Calculated properties

crystal; space group; case; method; result
CdGe2O5; P-1; -; r2SCAN+rVV10; "splitting between the lowest and next conduction bands at the conduction band minimum 3.53 eV; minimum VB1–VB2 splitting over states near the VBM 0.10 eV; m_h* along the lightest direction 2.85 m_0; hole effective mass in the heaviest direction 10.53 m_0; magnitude of the exchange splitting of the valence band edge 0.00 eV; energy separation to the next band at the valence band maximum 0.35 eV"
SrPd5; P6/mmm; (21-30) surface; r2SCAN+rVV10; electron work function 3.90 eV
Y5CSe4; R-3m; -; DFT-r2SCAN; "principal plasma energy ratio ħω_p,mid/ħω_p,max 1; solar absorptance of a flat surface 50 %; localized surface plasmon resonance quality factor −ε_1/ε_2 at 1550 nm 1.53; reflectance at 1550 nm 86 %; absolute reflectance anisotropy between polarizations at 1550 nm 12 points"
3R-AgO2Sc; -; -; Boltzmann equation in r2SCAN; "ratio of coherence conductivity κ_c to total lattice thermal conductivity κ_L at 300 K (BTE with the r2SCAN functional) 0.75 %; ratio of maximum to minimum directional lattice thermal conductivity at 300 K from the Boltzmann transport equation with the r2SCAN functional 1.38; smallest principal value of the lattice thermal conductivity tensor at 300 K from the Boltzmann transport equation with r²SCAN 21.28 W/(m·K); mean phonon Γ/ω (r2SCAN, 300 K) 3.3 %; lattice thermal conductivity (κ_xx + κ_yy + κ_zz)/3 at 300 K (r2SCAN, BTE) 23.95 W/(m·K)"
Ag2Al2S3Te; #5; -; DFT-r2SCAN; calculated minimum direct band gap 2.12 eV
Ga4HgSb4Te; #160; -; DFT-HSE06; calculated band gap 0.56 eV
Ba4MnO8Ti; #65; -; r2SCAN+U; "shear modulus 57 GPa; modulus of elasticity 147 GPa"
PbTe4Y5; #71; -; r2SCAN+rVV10; magnetization M 0.00 μB per atom